DFT results

- alpha-aluminum oxide [R-3c], C_O-Cu_i, charge +1, spin 1, about C1 symmetry, nucleus: Cu with 1 C at 1.89 Å, 5 O at 1.98 to 2.11 Å and 2 Al at 2.21 to 2.27 Å, part of the defect, 1.89 Å from the atom with the most spin: hybrid DFT (HSE06) (remark: not checked against measurements) copper-63 quadrupolar coupling constant -59.9 MHz, asymmetry parameter η 0.64
- hexagonal La2O3 [P-3m1], Cu on La's site, charge +2, spin 1, about C1 symmetry, nucleus: Cu with 4 O at 1.84 to 1.88 Å and 2 La at 3.21 to 3.22 Å, part of the defect, 3.66 Å from the atom with the most spin: PBEsol on HSE06 geometries (remark: not checked against measurements; a lower, rearranged state exists) copper-63 quadrupolar coupling constant 52.1 MHz